compound & symmetry & system & functional & remark & result \\
\hline
extra Cu atom in organosilicate glass (SiCOH) with one methyl group to three Si & - & charge state -1, E$_F$ at midgap, averaged over the lowest-energy site of each cell & DD-PBE0 on r2SCAN geometries & not checked against measurements; the glass is a bond-switching model & dissolution energy with respect to a free Cu atom 2.03 eV \\
hydrogenated amorphous SiCN with 21 atomic percent hydrogen (simulated as Si$_{46}$N$_{32}$C$_{26}$H$_{28}$) & - & one NO molecule, lowest-energy interstitial site of one cell, centre 2.27 Å from the nearest pristine host atom, shortest contact with the host N···H 2.18 Å & rev-vdW-DF2 on r2SCAN+rVV10 geometries & not checked against measurements; the glass is a bond-switching model; the search can miss sites where the gas takes an electron or reacts; for the intact gas, which may also react with the glass; the gas is partly an ion, which semilocal DFT favours; another electronic state may be lower & dissolution energy (referenced to the free gas, negative if favorable) -0.62 eV \\
NbAl$_3$ & I4/mmm, #139 & bound O–vacancy pair, with the vacancy on the Al site,, lowest in energy of the symmetry-distinct Al sites, O coordination: 4 Al + 1 Nb, incl. vacancy formation relative to elemental Al, H$_2$O reacting to give trapped O and free H$_2$ & RPBE on rescaled r2SCAN geometries & not checked against measurements & dissolution energy neglecting zero-point vibrations 2.79 eV; heat of solution with the ZPE correction calculated in r2SCAN 2.58 eV \\
an extra Mg atom in amorphous In2O3 & - & charge +2, Fermi level at mid-gap, mean over cells' lowest sites & r2SCAN+rVV10 on r2SCAN geometries & not checked against measurements; a learned potential made the glass & insertion energy relative to bulk Mg -5.42 eV; dissolution energy with respect to a free Mg atom -7.24 eV \\